Computed values

## In₄ZnP₄Te (R3m)
PBEsol results
m_e*: 0.05 mₑ

## AlInZn₄O₇ (P6₃/mmc), -2.4% uniaxial strain along [1-100], other dimensions held
PBEsol results
m_e*: 0.23 mₑ

## Nb₂Mg₂O₇ (C2/m)
r²SCAN results
m_e*: 1.98 mₑ

## AlInB₂N₄ (P3m1)
PBEsol results
m_e*: 0.40 mₑ